{"formula": "Al₂GaCuRh₂Hf₃", "sg": "Amm2, #38", "xc": "r2SCAN", "interband part of Im ε(ω) at a photon energy of 0.5 eV": 8.5, "interband part of Im ε(ω) at a photon energy of 0.75 eV": 16, "interband part of Im ε(ω) at a photon energy of 1 eV": 33, "interband part of Im ε(ω) at a photon energy of 1.25 eV": 51, "interband part of Im ε(ω) at a photon energy of 1.5 eV": 33, "interband part of Im ε(ω) at a photon energy of 2 eV": 23}
{"formula": "LaSc5Ru4", "sg": "P4/mmm", "xc": "r2SCAN", "N(E_F) [per eV per atom]": 0.73}